At the HSE06 level, Au2MgSiS3Se in Cm shows a volume of 22.5 Å³/atom.
According to HSE06, In substituting for Sn (3-fold site) in Sn2Ge2STe3 in R3m (1 in 8) (remark: doubtful: it includes the strain energy of another functional's geometry) has a substitution energy of -0.03 eV.
According to PET-OMat-S (machine-learned potential), orthorhombic HfCoSi3 in Cmmm has a formation energy of -0.57 eV/atom.
At the HSE06+D3(BJ) level, a sheet of orthorhombic indium(III) sulfide (In2S3) in Pbam (1 layer) (remark: doubtful) shows an electron effective mass of 0.32 m_e.
According to rev-vdW-DF2, monoclinic Ga2S5 in C2/m has an electron effective mass of 0.30 m_e.
According to HISS, orthorhombic strontium zinc oxide (SrZnO2) in Pna2_1 (remark: doubtful) has a hole mass (harmonic mean over directions) of 6.731 m_e.
At the r2SCAN level, tetragonal Mg4CuO5 in I4/mmm shows a lattice constant a of 2.985 Å and a lattice constant c of 20.87 Å.
At the HSE06 level, a (100)-oriented surface of tetragonal Ta8Pd in I4/mmm (19.3 Å film) shows a computed band gap of 0.00 eV.
According to r²SCAN+rVV10, a neutral tellurium vacancy (V_{Te}) (site 6 of 7) in trigonal W2Mo2STe7 in P3m1 (36-atom cell) has a mean outward shift of the defect site's first shell of neighbours of 0.482 Å and a largest shift of a host atom of 1.753 Å.
At the r2SCAN level, monoclinic WSi7GeC7 in Cm (middle pair) (remark: doubtful: the cells may differ in a second way, such as a distortion that only some of them made, so their differences needn't come from the stated change) shows an interaction energy of the pair (negative for attraction) of -1.296 eV.
At the WC level, a (10-10)-oriented surface of trigonal CaSn2Te3 in P-3m1 (3.9 Å film) shows an electron affinity of 4.24 eV.
According to r²SCAN+SOC, hexagonal KBaBi in P6_3/mmc has a volume of 40.9 Å³/atom.
According to PBEsol, LaSbO4 in I41/a has a formation energy of -2.36 eV/atom.
At the PBEsol level, an iron dopant on a ruthenium site (Fe_{Ru}) in rhombohedral NaBa3RuO6 in R-3c (1 in 4) (remark: not the ground state; doubtful: two programs disagree under PBEsol) shows a substitution energy of -0.23 eV.
According to r2SCAN, a (100)-oriented surface of monoclinic Ca5LaN4 in C2/m (22.7 Å film) has a mean distance to the nearest neighbour of 2.425 Å, a distance between the film's outermost nuclei of 20.27 Å and a shortest distance between two atoms of 2.368 Å.
At the vdW-DF-cx level, a (010)-oriented surface of monoclinic Y2IrSi2 in C2/m (8.3 Å film) shows a work function of 3.40 eV.
According to HSE06, a palladium dopant on an aluminum site (Pd_{Al}) in rhombohedral perovskite BiAlO3 (1 in 8) has a lattice constant a of 5.400 Å, a lattice constant c of 13.49 Å, a mean distance from the doped site to its 6 nearest neighbours of 2.062 Å and a change in volume per atom of 2.836 %.
According to AM05, InAlS2 in P-1 has a volume of 24.6 Å³/atom.
At the HSE06 level, Cu substituting for Ga (site 2 of 2) in CaGa4O7 in C2/c (1 in 8) shows a lattice constant a of 13.21 Å, a lattice constant b of 9.097 Å, a lattice constant c of 5.631 Å, a mean distance from the doped site to its 4 nearest neighbours of 1.861 Å and a change in volume per atom of 0.237 %.
At the PBEsol level, orthorhombic ScNi4Pt in Cmmm shows a formation energy of -0.39 eV/atom.
According to r2SCAN, a germanium dopant on a gallium site (Ge_{Ga}) (9-fold site) in trigonal Mg2Ga in P31c (1 in 18) (remark: doubtful: the cells may differ in a second way, such as a distortion that only some of them made, so their differences needn't come from the stated change) has a substitution energy of -0.01 eV.
At the r2SCAN level, the (100) surface of IrO2 in P42/mnm (9.0 Å film) (remark: doubtful: the cells may differ in a second way, such as a distortion that only some of them made, so their differences needn't come from the stated change) shows a density of states within about 0.2 eV of the Fermi level of 0.686 states/eV per atom.
At the PBEsol level, monoclinic CuAlSeTe in Cc shows a hole mass (harmonic mean over directions) of 0.259 m_e, a shear modulus (Hill average) of 27.47 GPa, a Young's modulus (Hill average) of 72.21 GPa, a Poisson's ratio (Hill average) of 0.314 and a longitudinal speed of sound in a polycrystal of 4.435 km/s.
According to PET-OMat-S (machine-learned potential), Ti5Ru4Zn in P4/mmm has a lowest optical phonon at the zone centre (negative if imaginary) of 68.94 cm⁻¹.
According to r2SCAN, orthorhombic Bi2SSe2 in Pnma has a volume of 28.1 Å³/atom.
At the r2SCAN level, the (100) surface of CaCuPtGe2 in I-4m2 (8.4 Å film) shows a surface energy of 1.01 J/m2.
According to MACE-MPA-0 (machine-learned potential), a germanium dopant on an aluminum site (Ge_{Al}) in rhombohedral TaIrCoAl in R3m (1 in 8) has a substitution energy of 1.49 eV.
According to rev-vdW-DF2, triclinic GeAsF5 in P1 has a formation energy of -2.15 eV/atom.
According to TASK, tetragonal TbAgTe2 in P-42_1m (remark: not the ground state) has a largest spin moment on one atom of 5.838 μB.
According to HSEsol, a neutral La vacancy in CaLaIr in Pnma (24-atom cell) has a density of states within about 0.4 eV of the Fermi level of 0.464 states/eV per atom.
At the r²SCAN+D3(BJ)-ATM level, a (010)-oriented surface of monoclinic NbVC in C2/m (6.0 Å film) shows a work function of 3.35 eV.
At the PBEsol level, a (11-20)-oriented surface of rhombohedral InSbTe2 in R3m (4.3 Å film) shows a surface energy of 0.26 J/m2.